Relaxed structures from a DFT study of interstitial N in Al2O3 (R-3c)

They can include metastable forms and reference structures, such as a clean host or a free molecule. Learned potentials proposed many of the starting structures, and made any amorphous part.

A periodic cell (Al76NO114, charge -1), relaxed in HSE06:
191
Lattice="4.7596 10.9917 -4.3321 7.1393 -9.6178 -4.3321 -11.8989 -1.374 -4.3321" pbc="T T T"
Al 0.001 0.002 -11.07
Al -0.005 -2.748 -10.594
Al -2.38 1.378 -10.581
Al 2.379 1.375 -10.593
O -0.92 -4.131 -9.758
O -3.112 -2.867 -9.751
O 1.654 -2.865 -9.76
O 4.03 -1.263 -9.757
O 1.46 0.004 -9.757
O -3.111 -5.384 -9.747
O -0.728 -1.262 -9.748
O -3.301 -0.001 -9.738
O 6.204 -0.004 -9.745
O -0.728 1.263 -9.741
O 4.027 1.261 -9.748
O -3.107 2.868 -9.737
O 1.647 2.857 -9.744
O -0.921 4.127 -9.74
O -3.109 5.388 -9.748
O 8.692 1.251 -9.603
Al -4.761 -5.49 -8.902
Al -0.002 -5.502 -8.912
Al -2.381 -1.386 -8.891
Al 2.384 -1.373 -8.92
Al 7.141 -1.372 -8.906
Al -4.761 2.749 -8.905
Al -0.005 2.745 -8.899
Al 4.758 2.743 -8.903
Al -2.378 6.875 -8.909
Al -4.766 -8.233 -8.413
Al -2.385 -4.129 -8.432
Al 2.387 -4.122 -8.435
Al -4.754 0.001 -8.417
Al 0.003 -0.008 -8.428
Al 4.765 -0.001 -8.428
Al 9.509 0.004 -8.424
Al -2.382 4.122 -8.421
Al 2.376 4.104 -8.422
Al -4.763 8.245 -8.428
O -3.832 -9.611 -7.571
O -1.655 -8.354 -7.581
O -6.416 -8.345 -7.56
O -4.032 -6.754 -7.575
O 0.713 -6.755 -7.58
O -6.216 -5.491 -7.573
O -1.463 -5.501 -7.587
O 3.295 -5.479 -7.576
O 0.736 -4.253 -7.605
O -4.031 -4.233 -7.577
O 5.491 -4.2 -7.588
O -1.655 -2.658 -7.622
O -6.405 -2.634 -7.577
O 3.124 -2.64 -7.594
O 7.868 -2.641 -7.583
O -3.833 -1.377 -7.584
O 0.96 -1.391 -7.636
O 5.683 -1.371 -7.581
O 10.438 -1.378 -7.574
O -6.408 -0.11 -7.578
O -1.647 -0.11 -7.582
O 3.122 -0.114 -7.59
O 7.863 -0.131 -7.553
O -4.036 1.506 -7.594
O 0.73 1.477 -7.58
O 5.493 1.484 -7.58
O 10.25 1.489 -7.565
O -1.461 2.748 -7.577
O 3.305 2.734 -7.583
O -6.221 2.753 -7.583
O -4.033 4.019 -7.583
O 0.725 4.001 -7.58
O 5.486 4.007 -7.579
O -6.411 5.606 -7.585
O -1.653 5.609 -7.583
O 3.104 5.559 -7.574
O -3.837 6.872 -7.587
O 0.914 6.857 -7.584
O -6.409 8.131 -7.577
O -1.652 8.131 -7.584
O -4.032 9.729 -7.584
O 8.056 2.769 -7.547
Al 0.017 -2.782 -6.811
Al -7.141 -6.865 -6.733
Al -2.382 -6.87 -6.737
Al 2.364 -6.857 -6.734
Al -4.746 -2.738 -6.734
Al 4.766 -2.74 -6.737
Al 9.517 -2.748 -6.741
Al -7.14 1.377 -6.738
Al -2.39 1.374 -6.729
Al 2.386 1.363 -6.743
Al 7.144 1.373 -6.734
Al -4.762 5.5 -6.746
Al -0.001 5.492 -6.74
Al 4.758 5.494 -6.744
Al -2.38 9.62 -6.742
Al -4.759 -5.492 -6.254
Al -0.007 -5.511 -6.256
Al 4.766 -5.486 -6.255
Al -7.138 -1.374 -6.257
Al 2.389 -1.398 -6.276
Al 7.142 -1.37 -6.256
Al -9.524 2.747 -6.261
Al -0.004 2.742 -6.251
Al 4.762 2.745 -6.256
Al -4.761 2.752 -6.259
Al -2.376 6.875 -6.265
Al 2.383 6.855 -6.255
Al 7.136 6.873 -6.263
Al 2.387 -9.613 -6.243
Al -2.344 -1.351 -6.217
O -0.592 -1.578 -5.628
O -3.185 0.167 -5.486
O 1.64 -8.126 -5.407
O -0.928 -6.884 -5.418
O 3.838 -6.872 -5.416
O -3.11 -5.614 -5.413
O 1.65 -5.614 -5.416
O 6.414 -5.586 -5.409
O -5.482 -4.004 -5.414
O -0.724 -4.047 -5.421
O 4.043 -4.009 -5.41
O 1.5 -2.783 -5.437
O -8.063 -2.746 -5.417
O -3.281 -2.738 -5.402
O 6.221 -2.74 -5.41
O -10.252 -1.484 -5.411
O -5.488 -1.486 -5.411
O 4.037 -1.486 -5.417
O -7.874 0.111 -5.418
O 1.675 0.101 -5.442
O 6.41 0.114 -5.409
O -10.435 1.382 -5.414
O -5.702 1.384 -5.422
O -0.926 1.378 -5.412
O 3.842 1.372 -5.414
O -7.875 2.637 -5.418
O 1.655 2.632 -5.422
O 6.408 2.635 -5.411
O -3.111 2.67 -5.409
O -5.488 4.233 -5.421
O -0.726 4.243 -5.421
O 4.033 4.224 -5.411
O -3.302 5.505 -5.422
O 1.457 5.489 -5.414
O 6.22 5.494 -5.419
O 4.033 6.737 -5.404
O -0.728 6.761 -5.42
O 1.647 8.346 -5.418
O 6.411 8.354 -5.414
O 3.84 9.588 -5.392
O 6.436 -8.081 -5.34
Al 0.03 -0.047 -4.655
Al 4.751 -8.25 -4.562
Al -2.367 -4.14 -4.561
Al 2.387 -4.128 -4.574
Al -9.524 0.004 -4.574
Al -4.768 0.015 -4.573
Al 4.763 0 -4.571
Al 2.38 4.116 -4.573
Al -2.373 4.155 -4.569
Al 4.756 8.235 -4.572
Al 2.379 -6.874 -4.088
Al -4.752 -2.741 -4.084
Al -0.002 -2.747 -4.124
Al 4.762 -2.745 -4.088
Al -7.144 1.373 -4.091
Al 2.382 1.374 -4.09
Al -2.419 1.453 -4.056
Al 0.004 5.498 -4.091
Al 4.756 5.493 -4.095
O -1.507 -0.681 -3.956
O 3.11 -5.384 -3.25
O 0.927 -4.126 -3.254
O 0.751 -1.268 -3.267
O -6.235 -0.002 -3.251
O 3.309 -0.001 -3.252
O -4.107 1.297 -3.267
O 0.75 1.265 -3.263
O 3.113 2.861 -3.253
O -1.65 2.95 -3.253
O 0.924 4.12 -3.251
O -1.635 -2.973 -3.22
O 3.116 -2.86 -3.244
O -4.05 -1.254 -3.231
O 3.105 5.381 -3.249
N -1.623 0.299 -2.867
Al -2.365 -1.387 -2.431
Al 2.372 -1.372 -2.414
Al -0.005 2.737 -2.412
Al -0.021 0.027 -1.891

A periodic cell (Al76NO114, charge +3), relaxed in HSE06:
191
Lattice="4.7596 10.9917 -4.3321 7.1393 -9.6178 -4.3321 -11.8989 -1.374 -4.3321" pbc="T T T"
O 0.774 1.274 -11.727
Al -0.09 -0.267 -11.069
N 0.261 2.193 -10.816
Al -2.518 1.41 -10.705
Al 0.015 -2.843 -10.579
Al 2.52 1.159 -10.598
O -0.609 1.477 -9.959
O 1.329 2.567 -9.996
O -3.107 -5.369 -9.756
O 4.034 -1.268 -9.761
O -3.278 0.031 -9.762
O 6.22 -0.005 -9.752
O -3.109 2.862 -9.759
O -3.111 5.387 -9.75
O -0.927 -4.138 -9.735
O 1.65 -2.881 -9.737
O -3.103 -2.847 -9.747
O -0.724 -1.263 -9.714
O 1.439 -0.061 -9.727
O 4.05 1.238 -9.736
O -0.918 4.13 -9.712
Al 0.004 -5.508 -8.903
Al -4.751 -5.434 -8.922
Al -2.397 -1.358 -8.898
Al 2.414 -1.432 -8.883
Al 7.136 -1.377 -8.906
Al -4.768 2.748 -8.899
Al 4.754 2.732 -8.899
Al -2.367 6.874 -8.912
Al -0.082 2.881 -8.651
Al -4.887 -8.101 -8.527
Al -2.374 -4.094 -8.432
Al 2.374 -4.141 -8.415
Al -4.759 0.013 -8.426
Al 4.761 -0.018 -8.412
Al 9.499 -0.01 -8.434
Al -2.425 4.156 -8.422
Al -4.741 8.21 -8.449
Al 0.089 -0.088 -8.311
Al 2.46 4.247 -8.317
O -1.717 -8.422 -7.578
O 0.699 -6.774 -7.562
O -4.014 -6.717 -7.633
O -6.211 -5.495 -7.578
O -1.451 -5.478 -7.588
O 3.292 -5.503 -7.585
O 0.726 -4.251 -7.571
O -4.019 -4.222 -7.577
O 5.479 -4.231 -7.588
O 3.116 -2.65 -7.579
O -6.403 -2.633 -7.589
O -1.64 -2.616 -7.577
O 7.866 -2.63 -7.581
O -3.816 -1.354 -7.587
O 5.681 -1.374 -7.583
O 10.451 -1.363 -7.562
O -6.407 -0.112 -7.596
O -1.609 -0.057 -7.637
O 3.096 -0.119 -7.588
O 7.859 -0.109 -7.585
O -4.029 1.49 -7.584
O 0.701 1.499 -7.593
O 5.455 1.488 -7.579
O 10.23 1.483 -7.56
O -6.219 2.744 -7.581
O 3.237 2.745 -7.635
O 8.01 2.733 -7.619
O -4.042 4.006 -7.583
O 0.784 4.025 -7.562
O 5.448 4.009 -7.592
O -6.407 5.589 -7.571
O -1.643 5.602 -7.578
O 3.148 5.668 -7.556
O -3.828 6.858 -7.586
O 0.938 6.864 -7.592
O -6.386 8.073 -7.589
O -1.637 8.113 -7.595
O -4.028 9.705 -7.602
O 0.951 -1.428 -7.542
O -1.486 2.775 -7.544
Al -2.359 -6.823 -6.831
Al -7.128 1.373 -6.752
Al 2.369 -6.877 -6.748
Al -7.175 -6.84 -6.748
Al 0 -2.782 -6.71
Al -4.752 -2.738 -6.749
Al 4.763 -2.747 -6.739
Al 9.509 -2.746 -6.743
Al -2.396 1.37 -6.724
Al 2.383 1.366 -6.728
Al 7.103 1.356 -6.749
Al -4.751 5.484 -6.734
Al 0.002 5.525 -6.717
Al 4.787 5.512 -6.709
Al -2.31 9.573 -6.749
Al 2.375 -9.617 -6.266
Al -4.769 -5.486 -6.259
Al -0.006 -5.504 -6.256
Al 4.731 -5.479 -6.277
Al -7.114 -1.39 -6.283
Al 7.142 -1.366 -6.262
Al -4.76 2.743 -6.251
Al -9.521 2.758 -6.254
Al -2.381 6.849 -6.26
Al 7.131 6.88 -6.259
Al -2.372 -1.385 -6.25
Al 2.385 -1.389 -6.231
Al 4.764 2.755 -6.245
Al 2.388 6.891 -6.238
Al -0.001 2.738 -6.123
O 6.398 -5.555 -5.452
O 4.025 -9.731 -5.424
O 1.627 -8.136 -5.423
O 6.402 -8.104 -5.399
O -1.022 -6.94 -5.43
O 3.806 -6.864 -5.446
O -3.111 -5.693 -5.402
O 1.622 -5.615 -5.407
O -5.48 -4.01 -5.42
O -0.741 -4.029 -5.41
O 4.024 -4.006 -5.413
O -3.298 -2.756 -5.424
O 1.45 -2.756 -5.395
O -8.063 -2.742 -5.422
O 6.213 -2.728 -5.418
O -5.476 -1.49 -5.427
O -0.727 -1.488 -5.412
O 4.032 -1.48 -5.413
O -10.27 -1.444 -5.358
O -7.823 0.107 -5.436
O -3.095 0.106 -5.427
O 1.644 0.116 -5.42
O 6.421 0.123 -5.422
O -10.468 1.369 -5.377
O -5.678 1.372 -5.413
O -0.923 1.362 -5.398
O 3.831 1.382 -5.425
O -7.882 2.617 -5.391
O -3.107 2.629 -5.413
O 1.658 2.636 -5.4
O 6.415 2.641 -5.425
O -5.492 4.22 -5.408
O -0.723 4.239 -5.404
O 4.024 4.232 -5.42
O -3.307 5.486 -5.42
O 1.461 5.502 -5.415
O 6.217 5.498 -5.412
O -0.729 6.758 -5.418
O 4.033 6.76 -5.397
O 1.651 8.362 -5.41
O 6.411 8.37 -5.419
O 3.837 9.63 -5.395
Al -9.428 0.024 -4.691
Al 4.718 -8.234 -4.64
Al -2.381 -4.096 -4.57
Al 2.375 -4.125 -4.569
Al -4.751 -0.008 -4.585
Al 0.001 -0.012 -4.555
Al 4.766 0.006 -4.584
Al -2.39 4.123 -4.575
Al 2.386 4.134 -4.56
Al 4.756 8.234 -4.58
Al 2.344 -6.859 -4.109
Al -4.749 -2.751 -4.103
Al 0.004 -2.744 -4.07
Al 4.754 -2.743 -4.094
Al -7.118 1.365 -4.095
Al -2.389 1.371 -4.082
Al 2.386 1.374 -4.083
Al -0.004 5.504 -4.078
Al 4.759 5.491 -4.078
O 5.378 -6.95 -3.332
O 3.082 -5.383 -3.252
O -4.032 -1.264 -3.258
O -6.226 -0.014 -3.254
O -4.042 1.254 -3.255
O -1.657 2.861 -3.254
O 0.922 -4.112 -3.234
O 3.112 -2.861 -3.246
O -1.65 -2.843 -3.245
O 0.732 -1.25 -3.233
O -1.455 0.009 -3.235
O 3.301 0.004 -3.243
O 0.732 1.266 -3.24
O 3.104 2.858 -3.231
O 0.925 4.123 -3.246
O 3.109 5.383 -3.242
Al -0.008 2.752 -2.45
Al -2.384 -1.367 -2.414
Al 2.389 -1.379 -2.423
Al -0.007 0.008 -1.916

A periodic cell (Al76NO114, charge +3), relaxed in HSE06:
191
Lattice="4.7596 10.9917 -4.3321 7.1393 -9.6178 -4.3321 -11.8989 -1.374 -4.3321" pbc="T T T"
O 0.801 1.589 -11.698
Al -0.096 -0.098 -10.953
N 0.617 2.701 -10.842
Al 0.003 -2.785 -10.577
Al 2.571 1.166 -10.589
Al -2.418 1.362 -10.578
O 1.669 2.685 -9.93
O 4.031 -1.245 -9.764
O 1.456 -0.013 -9.765
O 6.24 -0.003 -9.755
O -3.133 -5.438 -9.691
O -0.936 -4.146 -9.746
O -3.123 -2.891 -9.734
O 1.649 -2.863 -9.74
O -0.736 -1.311 -9.707
O -3.311 -0.019 -9.742
O -0.806 1.186 -9.662
O 4.1 1.258 -9.737
O -3.101 2.869 -9.747
O -0.944 4.16 -9.693
O -3.107 5.404 -9.748
Al -4.823 -5.36 -9.009
Al 0.021 -5.5 -8.914
Al -2.402 -1.396 -8.884
Al 2.384 -1.393 -8.891
Al 7.149 -1.374 -8.915
Al -4.762 2.749 -8.9
Al 4.803 2.751 -8.876
Al -2.396 6.892 -8.894
Al -0.183 2.712 -8.799
Al -4.91 -8.245 -8.675
Al -2.364 -4.131 -8.426
Al 2.386 -4.123 -8.42
Al -4.755 -0.002 -8.425
Al -0.023 -0.028 -8.354
Al 4.771 -0.004 -8.414
Al 9.52 -0.004 -8.427
Al -2.424 4.163 -8.404
Al -4.777 8.241 -8.428
Al 2.409 4.216 -8.303
O -1.602 -8.398 -7.599
O -6.41 -8.344 -7.613
O 0.74 -6.755 -7.565
O -6.139 -5.537 -7.592
O -1.422 -5.488 -7.59
O 3.308 -5.492 -7.576
O -4.015 -4.352 -7.563
O 0.74 -4.23 -7.573
O 5.49 -4.224 -7.578
O -6.395 -2.653 -7.583
O -1.654 -2.656 -7.57
O 3.108 -2.63 -7.583
O 7.871 -2.64 -7.573
O -3.84 -1.399 -7.586
O 0.925 -1.377 -7.57
O 5.687 -1.368 -7.596
O 10.445 -1.365 -7.569
O -6.402 -0.119 -7.599
O 3.103 -0.102 -7.598
O 7.872 -0.108 -7.582
O -4.033 1.486 -7.581
O 0.706 1.496 -7.594
O 5.481 1.496 -7.575
O 10.251 1.49 -7.567
O -6.217 2.755 -7.581
O 3.26 2.753 -7.636
O 8.063 2.75 -7.575
O -4.045 4.02 -7.576
O 0.725 3.988 -7.616
O 5.488 4.015 -7.572
O -6.41 5.626 -7.572
O -1.659 5.62 -7.57
O 3.141 5.647 -7.557
O -3.841 6.885 -7.579
O 0.937 6.852 -7.602
O -1.634 8.124 -7.59
O -6.421 8.172 -7.564
O -4.023 9.737 -7.612
O -1.667 -0.133 -7.548
O -1.504 2.766 -7.542
O -3.933 -7.18 -7.33
Al 4.751 -2.727 -6.755
Al -7.119 1.375 -6.763
Al -7.147 -6.87 -6.734
Al -2.118 -6.853 -6.728
Al 2.402 -6.878 -6.733
Al -4.75 -2.754 -6.738
Al 0.002 -2.748 -6.727
Al 9.521 -2.738 -6.749
Al -2.404 1.361 -6.717
Al 2.374 1.375 -6.746
Al 7.131 1.375 -6.735
Al -4.759 5.506 -6.732
Al -0.005 5.503 -6.739
Al 4.792 5.513 -6.711
Al -2.285 9.586 -6.747
Al 2.4 -9.612 -6.259
Al 4.74 -5.476 -6.277
Al -7.105 -1.387 -6.284
Al 7.144 -1.338 -6.285
Al -9.506 2.75 -6.266
Al -4.753 2.754 -6.254
Al -2.381 6.866 -6.25
Al -4.784 -5.451 -6.163
Al 0.079 -5.455 -6.244
Al -2.374 -1.384 -6.246
Al 2.377 -1.37 -6.248
Al -0.003 2.746 -6.211
Al 4.774 2.757 -6.238
Al 2.391 6.883 -6.242
Al 7.14 6.885 -6.244
O -7.802 0.113 -5.451
O 4.034 -9.738 -5.41
O 1.671 -8.127 -5.407
O 6.378 -8.14 -5.45
O -0.895 -6.876 -5.392
O 3.852 -6.862 -5.416
O -3.079 -5.694 -5.416
O 1.68 -5.601 -5.398
O 6.431 -5.549 -5.431
O -5.495 -3.993 -5.405
O -0.716 -4.021 -5.408
O 4.049 -3.997 -5.401
O -3.298 -2.778 -5.431
O -8.068 -2.725 -5.416
O 1.464 -2.747 -5.404
O 6.189 -2.68 -5.438
O -5.469 -1.493 -5.422
O -0.722 -1.496 -5.407
O 4.022 -1.473 -5.417
O -10.27 -1.419 -5.357
O -3.102 0.102 -5.409
O 1.649 0.122 -5.426
O 6.407 0.12 -5.427
O -10.461 1.36 -5.401
O -5.661 1.377 -5.414
O -0.921 1.373 -5.407
O 3.834 1.387 -5.429
O -7.863 2.625 -5.406
O -3.11 2.632 -5.405
O 1.655 2.644 -5.422
O 6.419 2.642 -5.415
O -5.483 4.236 -5.411
O -0.723 4.24 -5.415
O 4.032 4.238 -5.418
O -3.303 5.501 -5.412
O 1.461 5.494 -5.431
O 6.223 5.507 -5.405
O -0.722 6.762 -5.419
O 4.038 6.764 -5.398
O 1.659 8.355 -5.413
O 6.409 8.387 -5.406
O 3.84 9.625 -5.409
Al -9.393 0.036 -4.683
Al 4.712 -8.263 -4.571
Al -2.356 -4.105 -4.566
Al 2.393 -4.111 -4.558
Al -4.741 -0.011 -4.578
Al 0.003 -0.006 -4.579
Al 4.764 0.009 -4.592
Al -2.384 4.126 -4.584
Al 2.388 4.131 -4.578
Al 4.754 8.254 -4.567
Al 2.388 -6.853 -4.081
Al -4.741 -2.747 -4.091
Al 0.016 -2.741 -4.077
Al 4.742 -2.733 -4.091
Al -7.067 1.378 -4.11
Al -2.38 1.369 -4.087
Al 2.396 1.372 -4.106
Al -0.003 5.51 -4.102
Al 4.763 5.507 -4.078
O -4.016 -1.269 -3.254
O -6.194 -0.008 -3.256
O 0.744 1.259 -3.263
O -1.648 2.871 -3.258
O 0.931 4.131 -3.261
O 3.118 -5.374 -3.241
O 0.937 -4.11 -3.234
O -1.643 -2.854 -3.249
O 3.123 -2.857 -3.237
O 0.746 -1.25 -3.235
O -1.445 0.001 -3.249
O 3.31 0.004 -3.249
O -4.02 1.257 -3.241
O 3.107 2.859 -3.242
O 3.104 5.386 -3.237
Al 0.014 2.746 -2.538
Al -2.371 -1.374 -2.411
Al 2.398 -1.369 -2.412
Al 0.001 -0.013 -1.937

A periodic cell (Al76NO114, charge +1, net moment 2 μB), relaxed in HSE06:
191
Lattice="4.7596 10.9917 -4.3321 7.1393 -9.6178 -4.3321 -11.8989 -1.374 -4.3321" pbc="T T T"
Al -0.018 -0.014 -11.064
Al 2.526 1.174 -10.711
Al 0.001 -2.747 -10.594
Al -2.432 1.361 -10.592
N 0.848 2.781 -10.089
O -0.918 -4.114 -9.759
O -3.108 -2.857 -9.75
O 4.04 -1.263 -9.755
O 1.463 0.009 -9.765
O 6.247 -0.012 -9.757
O 4.093 1.236 -9.778
O 2.058 2.729 -9.757
O -3.099 -5.38 -9.75
O 1.652 -2.854 -9.746
O -0.726 -1.271 -9.743
O -3.332 -0.015 -9.748
O -0.862 1.194 -9.673
O -3.144 2.861 -9.737
O -1.043 4.172 -9.686
O -3.154 5.412 -9.735
Al -4.748 -5.487 -8.909
Al 0.013 -5.483 -8.919
Al -2.39 -1.369 -8.905
Al 2.382 -1.377 -8.902
Al 7.151 -1.382 -8.905
Al -4.788 2.733 -8.901
Al 4.789 2.753 -8.92
Al -2.373 6.883 -8.91
Al -0.362 2.715 -8.735
Al -4.746 -8.249 -8.431
Al -2.375 -4.096 -8.446
Al 2.392 -4.118 -8.417
Al -4.767 -0.011 -8.426
Al -0.026 -0.018 -8.411
Al 4.768 -0.007 -8.431
Al 9.518 0.002 -8.427
Al -2.488 4.194 -8.408
Al -4.759 8.22 -8.448
Al 2.415 4.19 -8.338
O -3.797 -9.655 -7.594
O -6.388 -8.358 -7.553
O -1.619 -8.37 -7.619
O -3.971 -6.761 -7.585
O 0.745 -6.751 -7.586
O -6.199 -5.511 -7.572
O 3.311 -5.492 -7.571
O -1.412 -5.445 -7.613
O -4.013 -4.25 -7.575
O 0.749 -4.22 -7.576
O 5.493 -4.233 -7.575
O -6.405 -2.645 -7.585
O -1.645 -2.631 -7.585
O 3.113 -2.627 -7.582
O 7.873 -2.637 -7.585
O -3.841 -1.385 -7.583
O 0.924 -1.366 -7.585
O 5.685 -1.377 -7.587
O 10.442 -1.366 -7.584
O -6.413 -0.12 -7.592
O -1.67 -0.117 -7.557
O 3.101 -0.097 -7.6
O 7.867 -0.114 -7.585
O -4.054 1.479 -7.573
O 0.667 1.504 -7.588
O 5.482 1.488 -7.594
O 10.246 1.486 -7.581
O -6.23 2.746 -7.583
O 8.06 2.745 -7.579
O 3.294 2.76 -7.594
O -4.08 4.02 -7.566
O 0.701 3.984 -7.608
O 5.492 4.011 -7.585
O -6.415 5.616 -7.581
O -1.67 5.616 -7.564
O 3.131 5.633 -7.567
O 0.936 6.848 -7.597
O -3.837 6.872 -7.578
O -6.405 8.137 -7.583
O -1.623 8.113 -7.592
O -3.956 9.683 -7.633
O -1.591 2.79 -7.486
Al -2.242 -6.797 -6.837
Al -7.139 1.367 -6.754
Al -2.289 9.584 -6.752
Al -7.156 -6.869 -6.725
Al 2.398 -6.872 -6.738
Al -4.755 -2.762 -6.746
Al 0.004 -2.739 -6.74
Al 4.763 -2.746 -6.738
Al 9.523 -2.742 -6.749
Al -2.433 1.35 -6.695
Al 2.361 1.377 -6.749
Al 7.125 1.363 -6.742
Al -4.776 5.512 -6.727
Al -0.008 5.495 -6.74
Al 4.782 5.499 -6.725
Al 2.406 -9.615 -6.258
Al 0.063 -5.465 -6.255
Al -7.124 -1.385 -6.273
Al -2.378 -1.384 -6.259
Al 2.384 -1.371 -6.258
Al 7.139 -1.374 -6.261
Al 4.757 2.747 -6.261
Al -9.509 2.757 -6.267
Al -2.382 6.859 -6.253
Al 2.386 6.876 -6.251
Al 7.125 6.879 -6.26
Al -4.764 -5.52 -6.243
Al 4.773 -5.493 -6.247
Al -0.005 2.746 -6.187
Al -4.772 2.754 -6.249
O 4.044 -9.73 -5.413
O 1.672 -8.129 -5.418
O 6.427 -8.131 -5.406
O 3.856 -6.869 -5.404
O -0.868 -6.834 -5.431
O -3.082 -5.69 -5.412
O 1.683 -5.601 -5.411
O 6.427 -5.608 -5.404
O -5.475 -4.025 -5.417
O -0.72 -4.01 -5.418
O 4.044 -4.007 -5.409
O -8.055 -2.754 -5.432
O -3.292 -2.768 -5.423
O 1.462 -2.744 -5.416
O 6.224 -2.747 -5.412
O -10.236 -1.486 -5.428
O -5.478 -1.499 -5.42
O -0.726 -1.488 -5.415
O 4.032 -1.486 -5.423
O -7.85 0.107 -5.441
O -3.11 0.099 -5.405
O 1.643 0.12 -5.43
O 6.399 0.105 -5.425
O -10.431 1.377 -5.425
O -5.678 1.368 -5.417
O -0.934 1.373 -5.398
O 3.828 1.375 -5.429
O -7.861 2.64 -5.419
O -3.133 2.627 -5.384
O 1.653 2.64 -5.42
O 6.397 2.628 -5.419
O -5.489 4.242 -5.411
O -0.73 4.235 -5.403
O 4.028 4.234 -5.424
O -3.305 5.494 -5.407
O 1.459 5.488 -5.43
O 6.209 5.497 -5.414
O -0.723 6.754 -5.418
O 4.033 6.761 -5.411
O 1.658 8.353 -5.418
O 6.403 8.364 -5.421
O 3.842 9.62 -5.417
Al 4.773 -8.245 -4.569
Al -2.364 -4.119 -4.578
Al 2.395 -4.112 -4.57
Al -9.496 0.005 -4.642
Al -4.753 -0.013 -4.573
Al -0.001 -0.005 -4.57
Al 4.755 -0.002 -4.586
Al -2.388 4.119 -4.56
Al 2.385 4.126 -4.572
Al 4.755 8.248 -4.573
Al 2.392 -6.864 -4.089
Al -4.738 -2.759 -4.102
Al 4.77 -2.754 -4.09
Al 0.007 -2.745 -4.092
Al -7.102 1.374 -4.113
Al -2.377 1.374 -4.068
Al 2.384 1.372 -4.098
Al -0.001 5.497 -4.089
Al 4.758 5.504 -4.089
O -1.646 -2.86 -3.253
O 3.114 -2.86 -3.256
O -4.017 -1.272 -3.254
O 0.734 -1.259 -3.255
O -6.192 -0.006 -3.262
O 3.305 -0.003 -3.264
O 0.734 1.264 -3.253
O 3.109 2.861 -3.257
O 0.927 4.124 -3.253
O 3.108 5.387 -3.255
O 3.111 -5.381 -3.243
O 0.928 -4.119 -3.249
O -1.45 0 -3.243
O -4.021 1.256 -3.238
O -1.644 2.862 -3.239
Al -2.369 -1.377 -2.408
Al 2.388 -1.373 -2.423
Al 0.009 2.75 -2.41
Al 0.005 -0.002 -1.927
